formula  symmetry  case  theory  remark  distance between the Ti-N neighbours that the load stretches most (at 33% tensile strain) [Å]  distance between the Ti-N neighbours that the load stretches most (at 36% tensile strain) [Å]  distance between the Ti-N neighbours that the load stretches most (at 39% tensile strain) [Å]  distance between the Ti-N neighbours that the load stretches most (at 42% tensile strain) [Å]  distance between the Ti-N neighbours that the load stretches most (at 45% tensile strain) [Å]  distance between the Ti-N neighbours that the load stretches most (at 48% tensile strain) [Å]
TiN  Fm-3m  in uniaxial strain normal to (111), lateral lattice held  DFT-r2SCAN  past the first instability in r2SCAN  2.371  2.397  2.422  2.448  2.474  2.500